Calculated properties

Ga2Al2NP3 (space group P1), neutral Ga vacancy (next to 4 P), 32-atom cell
functional: hybrid DFT (HSE06)
theoretical widest DOS gap near the Fermi level E_F: 0.452 eV
theoretical energy gap between occupied and unoccupied states: 0.000 eV